Simulation summary

Calculations on a (100) film of TiO2 (about 12 Å thick, with S for the outermost O) with GGA-PBEsol yield a ⟨d_NN⟩ of 1.871 Å, a thickness between the outermost atoms of 12.86 Å and a substituent–host nearest-neighbor distance in the film of 2.289 Å.